Simulation summary

Q: What does HSE06 give for Li2LaO2(OH) (space group P21/m)?
A: The theoretical band gap is 5.04 eV.

Task: estimate the r2SCAN+rVV10 result for ZrRhSb (space group F-43m).
Answer: theoretical band gap 1.31 eV

Task: estimate the HSE06 result for scheelite SrWO4 (space group I41/a).
Answer: theoretical band gap 6.07 eV

Task: estimate the HSE06 result for CsKHfO3 (space group Cc).
Answer: theoretical band gap 5.27 eV

Task: estimate the r2SCAN+rVV10 result for BiSbTe (space group P4/nmm).
Answer: theoretical band gap 0.00 eV

Task: estimate the DD-r2SCANH with spin-orbit coupling result for NbS2ICl (space group P-1).
Answer: theoretical band gap 2.68 eV

Task: estimate the HSE06 result for SiS2 (space group P-4m2).
Answer: theoretical band gap 2.68 eV

Task: estimate the G0W0 with spin-orbit coupling result for the aluminum tantalum oxide AlTaO4 (space group P2/c).
Answer: theoretical band gap 5.93 eV